Si₂CGe [Pm], neutral vacancy on the carbon sublattice (next to 3 Ge and 1 Si), 32-atom host supercell; GGA-PBEsol; average outward displacement of the defect's nearest neighbors -0.207 angstrom; largest displacement magnitude among host-lattice atoms 1.529 angstrom
Mg₂ZnO₃ [P3̄m1], neutral vacancy on the zinc sublattice, 24-atom host supercell; r²SCAN; average outward displacement of the defect's nearest neighbors 0.084 angstrom; largest displacement magnitude among host-lattice atoms 0.101 angstrom
CoNiSi₄ [R3̄m], neutral antisite nickel on the cobalt sublattice, 24-atom host supercell; GGA-PBEsol; average outward displacement of the defect's nearest neighbors 0.027 angstrom; largest displacement magnitude among host-lattice atoms 0.027 angstrom
CuBiOTe [P4/nmm], neutral antisite copper on the tellurium sublattice, 32-atom host supercell; GGA-PBEsol; average outward displacement of the defect's nearest neighbors -0.209 angstrom; largest displacement magnitude among host-lattice atoms 0.210 angstrom
C15 SrPd₂, neutral vacancy on the strontium sublattice, 24-atom host supercell; GGA-PBE; average outward displacement of the defect's nearest neighbors -0.066 angstrom; largest displacement magnitude among host-lattice atoms 0.487 angstrom
ordered Ge₀.₃₇₅Si₀.₆₂₅ [Pmm2], neutral vacancy on the silicon sublattice (next to 2 Ge and 2 Si), +1.5% biaxial strain in the (001) plane, 32-atom supercell; GGA-PBEsol; average outward displacement of the defect's nearest neighbors -0.124 angstrom; largest displacement magnitude among host-lattice atoms 0.220 angstrom
Remeika phase La₃Co₄Sn₁₃, neutral vacancy on the tin sublattice (12-fold site), 40-atom host supercell; GGA-PBEsol; average outward displacement of the defect's nearest neighbors 0.031 angstrom; largest displacement magnitude among host-lattice atoms 0.041 angstrom
ordered Si₀.₅Ge₀.₅ [Pmma], neutral antisite silicon on the germanium sublattice, 32-atom host supercell; GGA-PBE; average outward displacement of the defect's nearest neighbors -0.044 angstrom; largest displacement magnitude among host-lattice atoms 0.045 angstrom